{"formula": "α-cristobalite SiO2(101) with 4.9 single silanols per nm²", "case": "reaction O-HfI3* + H2S → O-HfI2(SH)* + HI (co-reactant's ligand exchange; following O-H* + HfI4 → O-HfI3* + HI; the grafted Hf is bonded to one O and one OH of the surface), 1.63 nm² cell", "xc": "rev-vdW-DF2//r2SCAN+rVV10", "remark": "not checked against measurements", "adsorption energy before reaction (negative if bound) [eV]": -0.52, "reaction energy (from the separated reactants to the separated products) [eV]": 0.48, "reaction energy (from the separated reactants to the separated products, at the best site found) [eV]": 0.40, "reaction energy (from the separated reactants to the adsorbed products, before desorption) [eV]": 0.18, "desorption energy of the gaseous product [eV]": 0.30}
{"formula": "Si (elemental silicon)", "case": "hafnium interstitial, charge 0, spin 1, about C3v symmetry, nucleus: Si with 4 Si at 2.31 to 2.36 Å, 4.83 Å from the atom with the most spin, mean of 3 alike", "xc": "DD-PBE0 on HSE06 geometries", "remark": "the ground state is unsure; sensitive to the k-mesh; the isotropic part lacks core polarization", "isotropic ²⁹Si hyperfine coupling a [MHz]": -13.1, "axial ²⁹Si hyperfine coupling b (A∥ = a + 2b) [MHz]": -0.47}
{"formula": "Zr(NMe2)4 adsorbed on a free monolayer of MoS2, with one top S in 16 missing", "case": "not dissociated, surface concentration 0.72E14 cm-2", "xc": "HSE06-D3//r2SCAN+rVV10", "remark": "not checked against measurements; the gap nearly closes, so it's sensitive to the cell and method; a bond of the surface opens", "adsorption energy (negative if bound) [eV]": -1.25}
{"formula": "InGaZnO4 in a low-density amorphous state at 4.75 g/cm³", "case": "H atom (of a hydroxyl; nearest O at 0.966 and 2.61 Å; its O has Ga at 1.97 Å (which has 4 O), In at 2.24 Å (5 O), Zn at 2.31 Å (5 O)) at interstitial H (charge +1; as a hydroxyl; nearest metals Ga at 2.4 Å, In at 2.6 Å, Zn at 2.8 Å, Ga at 3.2 Å and Zn at 3.3 Å)", "xc": "LAK on r2SCAN geometries", "remark": "such values missed their lab check, which had only other elements; a learned potential made the glass", "quadrupole coupling C_Q of ²H [MHz]": 0.307, "field-gradient asymmetry η": 0.07}
{"formula": "HF adsorbed on the clean m-ZrO2(001) surface", "case": "coverage 0.93 per nm², reacted: split into F (on Zr) and H (on O), 1 F-H bond opened", "xc": "rev-vdW-DF2//r2SCAN+rVV10", "remark": "not checked against measurements; the surface is metastable, as it has a lower form", "reactive adsorption energy from the gas (negative if exothermic) [eV]": -2.71}
{"formula": "Cl substituting for Cu at the metastable form of the coincidence interface of Al-terminated θ-CuAl2(001) with N-terminated WC-type TaN(0001)", "case": "solute substitution for Cu at a distance of 2.5 Å from the interface plane, one solute per 1.08 nm², 3:15 surface-cell coincidence, 15° rotation, strain on TaN 0.1% and -3.7%", "xc": "r²SCAN", "remark": "not checked against measurements; an idealized interface, with no sites tried inside the TaN; the clean interface may be only metastable; a lower structure may exist", "segregation energy from a substitutional site in bulk CuAl2 (negative if bound) [eV]": -1.47}
{"formula": "OH-terminated amorphous HfO2 (6.7 OH nm⁻²)", "case": "benzaldehyde adsorbed, 1.19 nm² surface unit cell, gas-phase pressure of 10 Pa", "xc": "transition-state theory on HSE06-D3(BJ)//r2SCAN+rVV10", "remark": "not checked against measurements; one patch of a glass that a learned potential made", "log10 of the equilibrium fractional coverage by the intact molecule, ignoring reactions (250 °C)": -0.8}
{"formula": "N2H4 adsorbed on Mo(110) already carrying 10.7 F adatoms per square nanometre", "case": "simulation cell of 1.12 nm² in the surface plane", "xc": "RPBE//rev-vdW-DF2", "remark": "the same calculation in rev-vdW-DF2 missed its lab check on clean surfaces; the layer has a lower arrangement that the search missed", "adsorption energy (negative if bound) [eV]": -1.35, "change in adsorption energy from the clean surface (positive if weaker) [eV]": -0.44}
{"formula": "WSi2 (tungsten silicide)", "sg": "I4/mmm", "case": "C11b phase, (110) equibiaxial tensile strain, relaxed along the plane normal", "xc": "r²SCAN", "remark": "not checked against measurements; in r2SCAN an instability sets in before the peak", "ideal biaxial strength (first peak of the true stress) [GPa]": 36.8, "engineering biaxial strain at the peak stress [%]": 14, "ratio of the ideal strength to the biaxial modulus": 0.060}
{"formula": "Al2O3(0001) (α phase, clean surface)", "case": "ordered monolayer of the alcohol C12H26O (R-OH → RO* + H*, R = dodecyl, H* on a surface anion)", "xc": "r2SCAN+rVV10 on rev-vdW-DF2 geometries", "remark": "this kind of calculation missed its lab check", "packing density with the lowest energy per molecule (out of 2.56, 3.41 and 5.11) [molecules/nm²]": 3.41}
{"formula": "TiAl3-type Ga3Hf", "xc": "r²SCAN", "remark": "not checked against measurements", "share of the projected density of states at the Fermi level (Hf d orbitals) [%]": 56, "share of the projected density of states at the Fermi level (Ga s orbitals) [%]": 5, "share of the projected density of states at the Fermi level (Ga p orbitals) [%]": 37, "share of the projected density of states at the Fermi level (Ga d orbitals) [%]": 1}
{"formula": "electron-attachment-induced cleavage of vapor-phase SiHClI into neutral SiHI and the atomic chlorine anion", "xc": "ωB97M-V//ωB97X-D3(BJ)", "remark": "not checked against measurements", "thermochemical threshold energy at 0 K [eV]": -0.35}